a-InGaZnO4 at a low density of 4.75 g/cm³, O atom (bonded to 1 In, 1 Ga and 1 Zn; 3.93 Å from the defect) at interstitial H (charge +1; as a hydroxyl; nearest metals Ga at 2.2 Å, Zn at 2.3 Å, Zn at 2.4 Å, In at 3.1 Å and Ga at 3.1 Å) by r²SCAN (remark: such values missed their lab check; a learned potential made the glass; includes a lasting rearrangement of the glass) → C_Q(¹⁷O) 4.28 MHz, EFG asymmetry parameter η 0.62